Compound; System; Method; Remark; Result
gas-phase dissociative electron attachment e⁻ + BCl(OtBu) → B(OtBu) + Cl⁻; -; PBE0-D3(BJ)//ωB97X-D3(BJ); not checked against measurements; minimum energy thermochemically required for the reaction at 0 K -0.14 eV
a-InGaZnO4 at a low density of 4.75 g/cm³; "O vacancy (charge +1; the missing O was bonded to 1 In and 1 Ga; nearest metals Ga at 1.9 Å, In at 1.9 Å, In at 3.2 Å, Zn at 3.5 Å and Zn at 3.9 Å)"; LAK on r2SCAN geometries; "not checked against measurements; a learned potential made the glass; this form is never the stable one in HSE06"; "standard deviation σ of the entire In, Ga and H hyperfine pattern in ESR 153.5 mT; square root of the second central moment of the full EPR spectrum due to In, Ga and H hyperfine interactions without the nucleus contributing most 39.5 mT; spin-density participation ratio normalised to a cell of about 170 atoms 0.051"
SiH3(NMe2) adsorbed on fluorinated monoclinic HfO2(-111), with 18.3 F per nm²; intact molecule, surface coverage 0.76 nm^-2; HSE06-D3//r2SCAN+rVV10; "not checked against measurements; the surface is metastable, as it has a lower form; a bond of the surface opens"; adsorption energy (negative if bound) -0.92 eV
single Rh atom on freestanding pristine monolayer 1T-HfS2; where the adatom comes to rest; r2SCAN+rVV10; -; "atoms-in-molecules (AIM) charge on Rh 0.06 e; Rh magnetic moment (Hirshfeld) 0.67 μ_B; M_tot 1 μ_B; shortest Rh-S distance 2.30 angstrom; shortest Rh-Hf distance 2.85 angstrom"